Simulation summary

Formula, Symmetry, Case, Method, Remark, Result
InGaZnO₄ with an amorphous structure, -, "O atom (bonded to 1 In and 2 Ga; 2.50 Å from the defect) at an O vacancy holding two H (charge +2; as one H on metal and a hydroxyl; the missing O was bonded to 3 In and 1 Ga; nearest metals In at 2.1 Å, In at 2.2 Å, Ga at 2.3 Å, In at 2.4 Å and Ga at 3.4 Å)", r2SCAN, "not checked against measurements; a learned potential made the glass; without the cell's charged background, about 0.2 eV higher per unit of positive charge; with the core hole its sign may differ", "O 1s binding energy shift without final-state effects, relative to the O average in the defect-free film 0.74 eV; initial-state contribution to the O 1s binding energy shift, referenced to the same atom with no defect present 0.30 eV"
amorphous-phase SiO₂, -, "reaction Si-O + HCl → Si-Cl + H-O of one molecule with one Si-O bond, 3-bond average, typical sites", r2SCAN+rVV10, this method missed its lab check on reaction energies; a learned potential made the glass; at some sites the attacked bond doesn't fully break, "energy change on reaction, starting from the free gas and the gas-free glass (negative when favoured) 1.13 eV"
gaseous TaCl4I, -, name: tetrachloroiodotantalum, ωB97X-D3(BJ), -, shortest central atom–ligand distance d(Ta–Cl) 2.268 Å; longest Ta–Cl distance from the central atom to a ligand 2.310 Å; Ta-I internuclear distance 2.608 Å; narrowest Cl–Ta–Cl angle 90 deg; largest ∠Cl–Ta–Cl 180 deg; narrowest Cl–Ta–I angle 90 deg
clean (111)-oriented CoSi₂ surface terminating in a silicon–cobalt–silicon triple layer, -, "etch step NF3(g) → F (on 1 Si) + NF2 (near the surface, with no covalent bond to it) (NF3 breaking its N-F bond), surface area of 1.10 nm² per cell", r2SCAN+rVV10, -, interatomic F-N distance in the activated complex (bond cleaved by the reaction) 1.59 Å; lower bound on the magnitude of the transition-state imaginary frequency 424 cm⁻¹
amorphous 2:2:1 indium-gallium-zinc oxide, -, "Ga atom (neighbours O at 1.89, 1.97, 1.99, 2.06 and 2.07 Å; H at 1.78 Å; nearest metal In at 3.10 Å; 1.78 Å from the defect) at interstitial H (charge -1; as H on metal; nearest metals Ga at 1.8 Å, In at 2.0 Å, In at 2.7 Å, In at 3.0 Å and Ga at 3.0 Å)", HSE06 ΔSCF on r2SCAN geometries, "not checked against measurements; a learned potential made the glass; usually not the lowest form at this charge; without the cell's charged background, about 0.2 eV higher per unit of positive charge", Ga 2p core-level shift (CLS) from the mean Ga binding energy in the pristine film -0.42 eV
gallium nitride, "P6₃mc, No. 186", "B4 phase, fixed isotropic pressure 4 GPa, tensile axis [21̄1̄0], all other stresses relaxed, hydrostatic state as the reference for stress and strain", r2SCAN, -, H(ε = 26.2%) − H(ε = 0) in tension 443.8 meV/atom
Na in place of Li at the 180° domain wall on (11-20) in R3c LiNbO3, -, "the Y wall, charge 0, defect at (0.25, 0.25, 0.25) of the non-polar parent's rhombohedral cell, one defect per 82 Å² of wall", HSE06 on r2SCAN+rVV10 geometries, not checked against measurements, "barrier to the wall stepping through the defect in the more favorable direction 0.128 eV; domain-wall step barrier through the defect, harder direction 0.174 eV; overall barrier to wall passage through the defect, lower-barrier direction 0.247 eV; overall energy barrier for the domain wall to pass the defect, harder direction 0.267 eV; domain-wall motion barrier without the defect, for the same wall area 0.219 eV"
anatase TiO2 with 1 Ca for Ti and 2 interstitial H in 16 formula units, -, "lowest arrangement found, stress-free, space group C2, the ideal anatase cell's axes a ≤ b", r2SCAN+rVV10, not checked against measurements; includes local shifts around the defects, site-averaged Ti polar displacement δa 0.011 Å; b component of the average Ti polar displacement 0.011 Å; c component of the average Ti polar displacement 0.000 Å; ionic polarization P_ion (nominal charges) 1.0 μC cm⁻²
Cu₂TiAl, "Fm3̄m, No. 225", structure optimized with r2SCAN, PBEsol, -, mean Fermi velocity vF 5.16 ×10⁵ m/s
"Ru(0001), with a full layer of H in fcc hollows", -, "Si atom (in C9H24NO3Si, which has no bond to the surface; bonded to 3 O and C) of reacted (3-aminopropyl)triethoxysilane (turned into C9H24NO3Si (with H from the slab, with no bond to the surface)), coverage 0.63 per nm²", r2SCAN ΔSCF on r2SCAN+rVV10 geometries, not checked against measurements; other products may be lower; the hole is probably overscreened in this small cell, "core-level Si 2p3/2 binding-energy shift (relative to Si bonded to 3 O and C in gaseous APTES, after adding the adsorbate-free surface's work function) 0.80 eV; final-state (screening) part of the Si 2p3/2 shift (relative to Si bonded to 3 O and C in gaseous APTES, after adding the adsorbate-free surface's work function) -1.11 eV"
alpha-alumina, -, "Sᵢ migration, path: the lowest for long-range travel, charge +2", r2SCAN, a rival form or path lies close; it may have changed its form; not checked against measurements, hopping barrier for (001) biaxial strain of +2% 2.120 eV
clean (100) surface of silicon with p(2×2) ordering of buckled dimers, -, "S atom (bonded to H and C, and to Si of the surface) of intact adsorbed MeSH, adsorbed at an areal density of 0.85/nm²", r2SCAN ΔSCF on r2SCAN+rVV10 geometries, "its lab check passed, but had no case like this; at best metastable, as a reacted form is lower", "EB(S 2p3/2) (adsorbate-free surface E_vac = 0, calibrated to one experimental line) 169.41 eV"
"CH₃CCH₃(ads) on TiSi₂(021) (C49 structure, Si termination, a < c < b)", -, -, RPBE//rev-vdW-DF2, the same calculation in rev-vdW-DF2 missed its lab check, E_form using CH₄ gas and H₂ gas as references 3.20 eV
gaseous Sn(SiH3)3⁺, -, "singlet, cation of: tris(silyl)tin", ωB97X-D3(BJ), -, centre-to-ligand Sn–Si distance 2.555 Å; Si–Sn–Si angle 120 deg
an O vacancy holding two H in amorphous In-Ga-Zn oxide (In:Ga:Zn = 3:1:1), -, -, HISS, a learned potential made the glass; not checked against measurements, "spread (1σ) of the +2/0 defect transition level over sites 0.29 eV; σ[ε(+2/0)] over sites, any downhill hops included for each charge state 0.39 eV"
loss of Cl from Al(N(CH₃)₂)Cl* to form Al(N(CH₃)₂)* and Cl* on the mixed Al/Ni termination of NiAl(110), -, -, optB88-vdW//rev-vdW-DF2, this method puts whole depositions too far uphill, ΔE_rxn (species adsorbed separately) 1.04 eV